DFT results

Ge [Fd-3m], Si_Ge at the perfect screw dislocation, Burgers vector 1/2⟨110⟩, line along ⟨110⟩, core structure: glide set, reconstructed with a double period, one defect per 16.1 Å of line; r2SCAN meta-GGA; distance from Si to its nearest atom (in the bulk, charge 0): 2.42 Å; Löwdin charge of Si (in the bulk, charge 0): 0.13 e; relaxation volume (in the bulk, charge 0): -3.3 Å³